Computed values

r2SCAN+rVV10 predicts that Ir-193 Mossbauer data on GeIrS$_4$ (space group C2/m) has an electric quadrupole splitting at the iridium nucleus of -1.84 mm/s, an iridium electric field gradient (V$_{zz}$) of -11.1 ×10²¹ V/m² and an Ir-site field-gradient asymmetry parameter of 0.67.